Simulation summary

Calculations on O₂V in Pbcn with PBEsol yield a reflectance at 589 nm of 15.01 %, a refractive index at 589 nm of 2.245, an extinction coefficient at 589 nm of 0.188, a refractive index at 193 nm of 2.112 and an extinction coefficient at 193 nm of 1.290. Experimentally, O2V (P21/c) has a refractive index of 2.51 (at 630 nm).

Calculations on Sc5IrIn4 in P4/mmm (+1% biaxial strain in the (001) plane, other dimensions held) with PBEsol yield a reflectance at 589 nm of 54.33 %, a refractive index at 589 nm of 3.100, an extinction coefficient at 589 nm of 3.216, a refractive index at 193 nm of 0.780 and an extinction coefficient at 193 nm of 2.226.

Calculations on SnMoSe4 in Cm (at 4 GPa) with r2SCAN+rVV10 yield a reflectance at 589 nm of 47.21 %, a refractive index at 589 nm of 2.848, an extinction coefficient at 589 nm of 2.603, a refractive index at 193 nm of 1.560 and an extinction coefficient at 193 nm of 2.629.

With HSE06+BSE, we obtain for Al₂SSe₂ in I4₁md (at 2 gigapascals) a reflectance at 589 nm of 17.00 % and a refractive index at 589 nm of 2.403.

With MS1, we obtain for GeInTi₂ in P4/mmm a reflectance at 589 nm of 58.71 %, a refractive index at 589 nm of 2.881, an extinction coefficient at 589 nm of 3.585, a refractive index at 193 nm of 1.171 and an extinction coefficient at 193 nm of 2.724.

With DD-PBE0, we obtain for C₃LuN₆Y in Cm a reflectance at 589 nm of 12.35 %, a refractive index at 589 nm of 2.083, an extinction coefficient at 589 nm of 0.000, a refractive index at 193 nm of 2.887 and an extinction coefficient at 193 nm of 0.961.

Calculations on Y2Pt3Pd3 in Pmmm with r2SCAN yield a reflectance at 589 nm of 53.57 %, a refractive index at 589 nm of 4.762, an extinction coefficient at 589 nm of 2.798, a refractive index at 193 nm of 1.180 and an extinction coefficient at 193 nm of 1.954.

With r2SCAN, we obtain for AlBPSb in Pm (biaxially strained by -3% in the (001) plane) a reflectance at 589 nm of 32.93 %, a refractive index at 589 nm of 3.630, an extinction coefficient at 589 nm of 0.462, a refractive index at 193 nm of 1.562 and an extinction coefficient at 193 nm of 2.858.